DFT results

Compound & Space group & System & Functional & Lowest optical phonon frequency at Γ (imaginary shown as negative) [1/cm] \\
\hline
CdO & I4/m & +3.6% uniaxial strain along [100] & HSE06 hybrid DFT & 46.44 \\
MgSc$_{2}$Ti & P4/mmm & - & HSE06 hybrid DFT & 158.1 \\
TiV2RuN4 & P-3m1 & - & SevenNet-0 (machine-learned potential) & -172.2 \\
Hf3TiN & Pm-3m & - & SevenNet-0 (machine-learned potential) & 70.13 \\